monoclinic NiCu [No. 12] (+2.4% uniaxial strain parallel to [010]) was studied in CHGNet 0.3.0 (machine-learned potential), where its volume equals 11 Å^3/atom.

Within SevenNet-l3i5 (machine-learned potential), cubic CuGa5Se8 [No. 216] is found to have a volume of 22 Å^3/atom.

Within MACE-MPA-0 (machine-learned potential), trigonal CdZnSeTe [No. 156] is found to have a volume of 30 Å^3/atom.

tetragonal Ba2HfO4 [No. 139] was studied in r2SCAN, where its volume equals 17 Å^3/atom.

Within r2SCAN, Ca4CI4 [I4/mmm] is found to have a volume of 30 Å^3/atom.

monoclinic HfTaC2 [No. 8] was studied in r2SCAN, where its volume equals 12 Å^3/atom.

Within MACE-MPA-0 (machine-learned potential), monoclinic GaAlNP [No. 8] is found to have a volume of 15 Å^3/atom.

Within PET-MAD-S 1.6 (machine-learned potential), Sn5GeSi4 [R3m] is found to have a volume of 27 Å^3/atom.